r2SCAN on rescaled RPBE geometries gives N trapped at a vacancy in Co [Fm-3m] (ferromagnetic, vacancies in equilibrium, under 1 bar each of NH3 and H2, if no compound forms) (remark: not checked against measurements; this functional tends to overestimate metals' moments) a log₁₀ ceq (dissolved N atoms per host atom, T = 100 °C) of -37.1, a log₁₀ ceq (dissolved N atoms per host atom, T = 400 °C) of -19.7 and a log₁₀ ceq (dissolved N atoms per host atom, T = 800 °C) of -11.4.
transition-state theory on CCSD(T)//PBE0-D3(BJ) predicts that the gas-phase reaction Mg(NHMe)2 → MgH(NHMe) + HN=CH2 (remark: not checked against measurements; the saddle lies below the separated products) has a log10 of the high-pressure-limit rate constant in s⁻¹ at 200 °C of -2.4, a log10 of the high-pressure-limit rate constant in s⁻¹ at 300 °C of 0.3 and a log10 of the high-pressure-limit rate constant in s⁻¹ at 400 °C of 2.3.
r²SCAN predicts that the point defect Au_{i} in hexagonal GaN (overall spin moment 0 μB when the defect charge is +1, 1 μB when it is 0, metastable arrangement when it is +1) (remark: one vibration describes it poorly; such values missed their lab check) has a Huang-Rhys parameter for charge state +1, from the relaxed geometry of charge state 0 of 51, an energy of the effective phonon mode at charge +1, 1D configuration coordinate for the +1/0 transition of 14 meV, an energy of the effective phonon mode at charge 0, 1D configuration coordinate for the +1/0 transition of 20 meV and an emission FWHM at 0 K for hole capture in charge state 0 of 0.34 eV.
HSE06-D3(BJ)//r2SCAN+rVV10 predicts that the etch step (*O)Si(OH)3 + H2O(g) → *OH + Si(OH)4(g) (H2O breaking the last Si-O back bond, with a neighbouring group of the surface as the proton's relay; once the site has reacted with 1 H2O) on OH-terminated α-quartz SiO2(0001) (geminal silanols, 9.7 OH/nm²) (A_cell = 1.44 nm²) has a lowest unoccupied energy level of the slab relative to vacuum after the reaction step and removal of any gaseous product of -1.65 eV.
r²SCAN gives the point defect Na_{i} in alpha-TeO2 [P41212] (remark: this charge state isn't settled) a Q_Bader(Na), q = -1 of 0.85 e.
r2SCAN with semicore states predicts that an O atom (bonded to 2 In and 1 Ga at 1.87 to 2.17 Å) (the lower in coupling of 2 such) in In-Ga-Zn oxide (amorphous, 2:1:1 metal atomic ratio) (pristine structure from quench run 7) (remark: such values missed their lab check; a learned potential made the glass) has a ¹⁷O QCC (C_Q) of 4.05 MHz.
HSE06 ΔSCF predicts that an O atom (bonded to 2 In at 1.97 to 2.01 Å and 1 Zn at 1.98 Å; 3.7 Å from the defect's centre; 1.0 Å into the amorphous InGaZnO4 from the interface) at an O vacancy with added H (charge +2; spin moment 1 μB; 1.4 Å into the amorphous InGaZnO4 from the interface) in a stack of SiO2 on InGaZnO4 (both amorphous) (remark: atoms' shifts narrowly missed their lab check; one small model of the interface; the mean of any spin-split line; includes a wider rearrangement of the stack; atoms move off their sites; the passivant doesn't stay bonded at the defect) has an O 1s binding energy shift relative to the average inside the defect-free amorphous InGaZnO4 of 0.23 eV.
GGA-PBEsol predicts that an individual Pd atom on the (110) surface of W (without surface reaction) (remark: the same calculation in r2SCAN+rVV10 missed its lab check) has a binding energy relative to the free atom (positive = bound) of 5.03 eV.
r2SCAN ΔSCF predicts that a Zn atom (with a share of the trapped electrons; neighbours O at 1.96 and 2.00 Å; nearest metal Ga at 2.49 Å; 1.65 Å from the defect) at an O vacancy (charge 0; the missing O was bonded to 2 Ga and 2 Zn; nearest metals Ga at 1.4 Å, Zn at 1.6 Å, Zn at 2.3 Å, Ga at 2.4 Å and Zn at 3.5 Å) in amorphous InGaZnO4 (a-InGaZnO4) (remark: not checked against measurements; a learned potential made the glass) has a ΔBE(Zn 2p) relative to the Zn mean in the defect-free film of 0.29 eV.
r2SCAN+rVV10//rev-vdW-DF2 gives the reaction Rh(acac)(CO)2* + O* → Rh(acac)(CO)* + CO2* on Rh(111) precovered with 7.6 O per nm² (1.57 nm² cell, acac: acetylacetonate) (remark: the same calculation in rev-vdW-DF2 missed its lab check on clean surfaces' barriers; the layer rearranges into a higher form than its reference, and a lower one may exist; the search may have missed a lower arrangement of the layer; the barrier may be too low, as DFT didn't follow the whole path; DFT didn't follow the whole path; the slab's lower magnetic state isn't used) an activation energy Ea (reference: reactants adsorbed separately) of 0.81 eV.
optB88-vdW//rev-vdW-DF2 gives the reaction SiH4* + Cl* → SiH3* + HCl* on Cu(111) (remark: not checked against measurements) a ΔEr (each adsorbed species calculated separately) of 0.63 eV.
GGA-PBEsol gives rutile TiO2 with 1 Al for Ti and 1 interstitial H in 8 formula units (lowest arrangement found, (110) film clamped to the lattice of SnO2, space group P1, the ideal rutile cell's axes a ≤ b, single domain at 0 K and fixed strain) (remark: the same calculation in r2SCAN+rVV10 missed its lab check; the cell is polar, so this may be a frozen ferroelectric's response; r2SCAN+rVV10 missed a lab check of how strain shifts anatase's soft mode; undoped rutile TiO2 comes out much too soft) an electric-field-induced polarisation at 1 MV/cm along the softer of the two film-normal directions of 5.88 μC cm⁻² and a capacitive energy density at 1 MV/cm (E ⊥ film plane, softer bias direction) of 2.93 J/cm³.